r²SCAN+rVV10//rev-vdW-DF2 predicts that scission of surface-bound W(OH)Cl4 into surface-bound WCl4 and OH on W(110) (remark: this method puts whole depositions too far uphill) has a reaction energy at infinite separation of the adsorbed species of -0.63 eV.